DFT results

Crystal & Symmetry & Method & Mean bond length at the Pt site for 15-fold coordination [angstrom] \\
\hline
PtNi$_{3}$Co$_{4}$B$_{4}$ & Amm2, No. 38 & DFT (PBEsol) & 2.513 \\